Computed values

SnGe2SiO8 (Pmmm) was studied in DFT (PBEsol) (remark: doubtful: it includes the strain energy of another functional's geometry), where its formation energy per atom equals -1.91 eV/atom. Within PBE+D3(BJ), MoNbSe$_{4}$ (P$\bar{6}$m2, #187) is found to have a formation energy per atom of -0.75 eV/atom. Zn$_{2}$PF (R$\bar{3}$m, #166) was studied in DFT-LDA (remark: doubtful: it includes the strain energy of another functional's geometry), where its formation energy per atom equals -0.67 eV/atom. GaAlP2 (Cm) (Cm order with 56% unlike pairs) was studied in MACE-MPA-0+D3(BJ) (machine-learned potential), where its formation energy per atom equals -0.49 eV/atom. Sr2HfNbO6 (P4/mmm) was studied in DFT (PBE) (remark: doubtful: it includes the strain energy of another functional's geometry), where its formation energy per atom equals -3.06 eV/atom. Pb$_{2}$Zr$_{2}$Ni$_{3}$O$_{8}$ (I4/mmm, #139) was studied in DFT (PBEsol), where its formation energy per atom equals -1.67 eV/atom. Within DFT (PBEsol), Mo4Co3Ni5Sn4 (P-43m) (remark: doubtful: it includes the strain energy of another functional's geometry) is found to have a formation energy per atom of 0.09 eV/atom. CoCdSi$_{2}$As$_{2}$ (R3m, #160) was studied in DFT (PBE) (remark: doubtful: it includes the strain energy of another functional's geometry), where its formation energy per atom equals 0.18 eV/atom. Within DFT (PBE), WSeTe (R3m, #160) (remark: doubtful: it includes the strain energy of another functional's geometry) is found to have a formation energy per atom of -0.21 eV/atom. NiAl$_{2}$ (Fm$\bar{3}$m, #225) was studied in SevenNet-0 (machine-learned potential), where its formation energy per atom equals -0.52 eV/atom. RbTiSSe (Pmm2, #25) was studied in DFT-LDA, where its formation energy per atom equals -1.06 eV/atom. Within DFT (PBEsol), BiNbSe$_{4}$ (P$\bar{6}$m2, #187) (remark: doubtful: it includes the strain energy of another functional's geometry) is found to have a formation energy per atom of -0.36 eV/atom.